Al4Pd3Mn (space group #123); GGA-PBEsol; transverse speed of sound in a polycrystal 2.953 km/s; elastic Debye temperature 413.0 K
ordered YSe0.25S1.75 (space group #1); r2SCAN meta-GGA; transverse speed of sound in a polycrystal 2.839 km/s; elastic Debye temperature 330.6 K
La10N2O4Se7S (space group #8); SevenNet-0 (machine-learned potential); transverse speed of sound in a polycrystal 2.275 km/s; elastic Debye temperature 262.9 K
AuAgLa3 (space group #63); r2SCAN meta-GGA; transverse speed of sound in a polycrystal 1.479 km/s; elastic Debye temperature 159.8 K
Cu6BiAsTe8 (space group Amm2); PET-OMAD-S (machine-learned potential); transverse speed of sound in a polycrystal 1.416 km/s; elastic Debye temperature 158.8 K
Ni2Cu3Al4In (space group Cm); MACE-MPA-0 (machine-learned potential); transverse speed of sound in a polycrystal 2.930 km/s; elastic Debye temperature 401.5 K
Ag3SrBa2O6 (space group #12); MACE-MPA-0 (machine-learned potential); transverse speed of sound in a polycrystal 2.482 km/s; elastic Debye temperature 320.7 K
Co2MgAsP (space group #42); GGA-PBEsol; transverse speed of sound in a polycrystal 2.780 km/s; elastic Debye temperature 390.5 K
MgBe7C4 (space group P-43m); PET-MAD-S 1.6 (machine-learned potential); transverse speed of sound in a polycrystal 7.414 km/s; elastic Debye temperature 1240 K
ordered Zn0.25Hg0.75Se (space group #8); GGA-PBEsol; transverse speed of sound in a polycrystal 1.460 km/s; elastic Debye temperature 162.9 K
AlSc2N3 (space group #11); GGA-PBEsol; transverse speed of sound in a polycrystal 6.018 km/s; elastic Debye temperature 912.6 K
SnK2Br4 (space group #12); GGA-PBEsol; transverse speed of sound in a polycrystal 1.414 km/s; elastic Debye temperature 144.3 K
CsK2InF4 (space group Cm); r2SCAN meta-GGA; transverse speed of sound in a polycrystal 1.369 km/s; elastic Debye temperature 161.4 K
Ba2CPNBr2 (space group #8); PET-MAD-S 1.6 (machine-learned potential) (remark: doubtful: it relaxed to a cell whose proportions differ from the given one's by over 8%); transverse speed of sound in a polycrystal 1.249 km/s; elastic Debye temperature 133.9 K
ordered AgTa0.25Nb0.75O3 (space group #229); GGA-PBEsol; transverse speed of sound in a polycrystal 3.412 km/s; elastic Debye temperature 492.7 K
TiAgScSeS3 (space group #12); PET-OMAD-S (machine-learned potential); transverse speed of sound in a polycrystal 2.189 km/s; elastic Debye temperature 268.7 K
CoRu5NbTa3 (space group #8); PET-OMat-S (machine-learned potential); transverse speed of sound in a polycrystal 2.733 km/s; elastic Debye temperature 367.3 K
Sr2La2MgIn3 (space group R3m); PET-MAD-S 1.6 (machine-learned potential); transverse speed of sound in a polycrystal 1.891 km/s; elastic Debye temperature 197.5 K
ordered Cu2CdSiTe3.5Se0.5 (space group #1); PET-MAD-S 1.6 (machine-learned potential); transverse speed of sound in a polycrystal 1.743 km/s; elastic Debye temperature 192.8 K
Ti3Sc5As8 (space group #8); PET-MAD-S 1.6 (machine-learned potential); transverse speed of sound in a polycrystal 3.414 km/s; elastic Debye temperature 418.1 K
Co3UScGe (space group #186); SevenNet-0 (machine-learned potential); transverse speed of sound in a polycrystal 1.482 km/s; elastic Debye temperature 205.1 K
TaNbMo2 (space group Cmm2); GGA-PBEsol; transverse speed of sound in a polycrystal 2.704 km/s; elastic Debye temperature 355.9 K
ordered Cu2ZnGeS2Te0.5Se1.5 (space group #1); PET-OMAD-S (machine-learned potential); transverse speed of sound in a polycrystal 2.338 km/s; elastic Debye temperature 286.0 K
ordered AlP0.5Sb0.5 (space group #31); GGA-PBEsol; transverse speed of sound in a polycrystal 3.104 km/s; elastic Debye temperature 354.9 K
Mg4FeRh5 (space group P4/mmm); GGA-PBEsol; transverse speed of sound in a polycrystal 3.031 km/s; elastic Debye temperature 414.6 K
Cr3K2CsTe6 (space group #12); GGA-PBEsol; transverse speed of sound in a polycrystal 1.981 km/s; elastic Debye temperature 212.5 K
Ru6MoCr (space group #187); SevenNet-l3i5 (machine-learned potential); transverse speed of sound in a polycrystal 2.671 km/s; elastic Debye temperature 372.5 K
RuCo3Zr4Si4 (space group #2); SevenNet-l3i5 (machine-learned potential); transverse speed of sound in a polycrystal 3.147 km/s; elastic Debye temperature 423.4 K
Ni4PtCo4 (space group #139); GGA-PBEsol; transverse speed of sound in a polycrystal 3.201 km/s; elastic Debye temperature 478.7 K
Al3B3N3SbP2 (space group #157); MACE-MPA-0 (machine-learned potential); transverse speed of sound in a polycrystal 3.866 km/s; elastic Debye temperature 548.2 K
HfNbZr2Ti4As4 (space group Amm2); PET-MAD-S 1.6 (machine-learned potential); transverse speed of sound in a polycrystal 2.814 km/s; elastic Debye temperature 361.9 K
Bi3Pd4In (space group #44); GGA-PBEsol; transverse speed of sound in a polycrystal 1.479 km/s; elastic Debye temperature 179.3 K